Computed values

When substitutional gold on the rhodium site in TiTaNbRh intermetallic in P4mm (12.5% Au) is calculated with DFT (r2SCAN), the DOS near EF (about ±0.4 eV) is 0.768 states/eV per atom.
We ran PBEsol+DMFT on HfNb₃Rh₁₂ intermetallic in Im-3m and found that its highest long-lived on-site d-electron moment in the paramagnetic (PM) phase is 0.047 Bohr magnetons, its highest instantaneous on-site magnetic moment of the d electrons is 1.706 Bohr magnetons and its quasiparticle mass enhancement is 1.139.
We ran HSEsol on GeSbSe in C2/m and found that its calculated smallest valence-to-conduction band gap at the same k-point is 1.138 eV.
We ran DFT (PBEsol) on La₆Ga₂BC in Cm (remark: doubtful: the cell and its end members may not have kept one structure) and found that its mixing enthalpy with respect to C2/m La₃GaC and C2/m La₃GaB is 9.889 meV/atom.
We ran hybrid DFT (HSE06) on a neutral O vacancy (next to 2 Ti) in Ba3Ti2SnO9 in P-3m1 (30-atom cell, from the pure elements) (remark: doubtful: it includes the strain energy of another functional's geometry) and found that its energy of formation is 6.1 eV.
We ran hybrid DFT (HSE06) on a neutral vacancy on the selenium sublattice in Ti₃PtSe₆ (titanium platinum selenide) in R-3 (30-atom cell, from the pure elements) (remark: doubtful: it includes the strain energy of another functional's geometry) and found that its energy of formation is 2.4 eV.
When substitutional iridium on the rhodium site (next to 12 Rh) in Rh₃Pd intermetallic in P4/mmm (1 in 24) is calculated with DFT (r2SCAN), the DOS near EF (about ±0.4 eV) is 1.395 states/eV per atom.
When the (010) face of Zr₃NbN₃ (zirconium niobium nitride) in Cmcm (9.0 Å film) is calculated with WC, the work function Φ is 2.7 eV.
When the (010) face of AgCdAlTe₃ (silver cadmium aluminum telluride) in Cm (11.1 Å film) is calculated with hybrid DFT (HSE06), the mean nearest-neighbour distance is 2.653 Å, the height difference between the highest and lowest nuclei in the film is 9.697 Å and the shortest interatomic contact is 2.533 Å.
We ran DFT (PBEsol) on BaPbTiNbO₆ in I4/mmm and found that its DOS near EF (about ±0.4 eV) is 0.231 states/eV per atom and its mixing enthalpy with respect to P4/mmm Pb₂TiNbO₆ and P4/mmm Ba₂TiNbO₆ is -1.660 meV/atom.
When a neutral vacancy on the gallium sublattice (site 1 of 3) in Y₂ZnGa₃ intermetallic in P3m1 (24-atom cell, from the pure elements) is calculated with r²SCAN+D3(BJ), the energy of formation is 1.6 eV.
We ran hybrid DFT (HSE06) on a neutral C vacancy (site 1 of 3) in Nb5WC3N3 in P3m1 (48-atom cell) and found that its DOS near EF (about ±0.4 eV) is 0.271 states/eV per atom.
When TiTaW₂ intermetallic in Imm2 is calculated with DFT (r2SCAN), the lattice parameter a is 3.194 Å, the length of lattice vector b is 4.536 Å, the c lattice constant is 9.128 Å, the D_calc is 14.98 g/cm³, the mean nearest-neighbour distance is 2.723 Å and the shortest interatomic contact is 2.668 Å.
When a nanosheet of Ta₂W₃S₈Se₂ in Cm (1 layer) is calculated with HSE06+D3(BJ), the ionization energy is 6.0 eV.
We ran r²SCAN+SOC on substitutional niobium on the titanium site in SrTiSn₃ intermetallic in P6₃/mmc (1 in 6) and found that its DOS near EF (about ±0.4 eV) is 0.511 states/eV per atom.
We ran hybrid DFT (HSE06) on the (101) face of Hf₄FePt intermetallic in P4/mcc (8.3 Å film) and found that its DOS near EF (about ±0.2 eV) is 0.721 states/eV per atom.
When Nb₆CuPb intermetallic in Pm-3 is calculated with PET-MAD-S 1.6 (machine-learned potential), the mixing enthalpy with respect to Pm-3n Nb₃Cu and Pm-3n Nb₃Pb is 48.01 meV/atom.
When substitutional hafnium on the niobium site (site 1 of 2) in Nb₃CN₂ in R32 (1 in 24) is calculated with PET-OMat-S (machine-learned potential), the ΔE_sub is -1.3 eV.
When the (010) face of Cs₂BaI₄ (cesium barium iodide) in C2/m (7.6 Å film) is calculated with DFT (r2SCAN), the ionization energy is 5.5 eV.
When substitutional gallium on the silicon site in beta-KSiH₃ (1 in 8) is calculated with PBEsol+D3 (remark: doubtful: it includes the strain energy of another functional's geometry), the ΔE_sub is 0.8 eV.
We ran r²SCAN+rVV10 on Zr substituting for Mo (site 2 of 2) in beta′-MoO3 in P21/c (1 in 8) (remark: doubtful: it includes the strain energy of another functional's geometry) and found that its ΔE_sub is 0.0 eV.
We ran SOGGA on substitutional palladium on the silver site in alpha′-Ag₃In (1 in 24) (remark: doubtful) and found that its DOS near EF (about ±0.4 eV) is 0.316 states/eV per atom.
When the (110) face of Ca₅RhPd₄ intermetallic in P4/mmm (9.9 Å film) is calculated with rev-vdW-DF2 (remark: doubtful: it includes the strain energy of another functional's geometry), the surface energy is 1.0 J/m².
When substitutional nickel on the manganese site in orthorhombic perovskite LaMnO₃ (1 in 8) is calculated with BEEF-vdW (remark: doubtful: the moment doesn't fit the electron count, so bands are partly filled on this k-mesh), the net magnetic moment of the simulation cell (spin only) is 28.71 Bohr magnetons and the largest atomic spin magnetic moment is 3.793 Bohr magnetons.